Compound & Symmetry & Case & Method & Remark & Result \\
\hline
BaCoP$_2$O$_7$ & P$\bar{1}$ & Sb-for-P substitution (site 2 of 2), sublattice concentration 1/8 & HSE06 & - & calculated largest energy gap near the Fermi level 4.343 eV; total spin magnetic moment of the cell 12 μB; largest local magnetic moment (spin contribution) 2.693 μB \\
Fe2P2O7 & P21/c & neutral O interstitial, 44-atom cell & r²SCAN0 & doubtful & calculated largest energy gap near the Fermi level 2.201 eV \\